[r2SCAN meta-GGA] BiZr₂Sc in I4̄: mean atomic volume = 24.4 Å^3/atom
[r2SCAN meta-GGA] ScCuBa₂O₄ in P4/mmm: ΔHf = -2.80 eV/atom
[rev-vdW-DF2] LaAsTe in Pnma: theoretical E_gap = 0.12 eV
[r2SCAN meta-GGA] InGeTe3 in R-3: modulus of rigidity = 11 GPa, Young's modulus E = 29 GPa
[r2SCAN meta-GGA] Ga₃Pt₃Mg in R3̄: modulus of rigidity = 54 GPa, Young's modulus E = 143 GPa
[r2SCAN meta-GGA] B19 IrW: magnetic moment per atom = 0.00 μ_B/atom
[r2SCAN meta-GGA] TlFeMo2O8 in P-3m1, (0001) surface: E_surf = 0.19 J m-2
[r2SCAN meta-GGA] K4TeO4 in P-1: modulus of rigidity = 13 GPa, Young's modulus E = 34 GPa
[perturbation theory (r2SCAN)] Be₄Te₃Se in P4̄3m, temperature: 300, bands: hse06, carriers: electrons, doping: 19: electronic relative permittivity εel provided to AMSET = 6.6
[G0W0 from r2SCAN] Ba(BF4)2 in C2/m, start: r²SCAN: smallest direct energy gap from single-shot GW with r²SCAN orbitals and eigenvalues = 13.54 eV, minimum direct gap minus fundamental gap from G0W0 on top of r2SCAN = 0.01 eV
[r2SCAN meta-GGA] IrCaB in Pnma: magnetic moment per atom = 0.00 μ_B/atom
[r2SCAN meta-GGA] Ga₂Te₃ in Cc: dh = 2.0 pC/N, maximum shear-mode piezoelectric charge coefficient = 7.1 pC/N, k²_max (thickness-shear mode) = 0.5 %